We ran r2SCAN on WSi₂ (space group I4/mmm) (C11b-type, stress-relaxed [001] tensile test, constant hydrostatic P = 4 GPa, stress and strain referenced to the unstretched crystal at P) (remark: past the first instability in r2SCAN) and found that its smallest tungsten–silicon separation at maximum stress between atoms that were neighbours at zero strain is 2.61 Å, its d_max(W–Si) at peak stress over pairs that are neighbors at zero strain is 3.14 Å, its shortest interatomic distance d(Si–Si) at the highest stress for pairs that were neighbours before straining is 2.78 Å and its length of the longest original Si–Si bond at the stress maximum is 2.85 Å.